Calculated properties

Compound & Space group & Functional & Calculated bandgap [eV] \\
\hline
PaAu$_2$Sn & Fm-3m & DFT (PBEsol) & 0.00 \\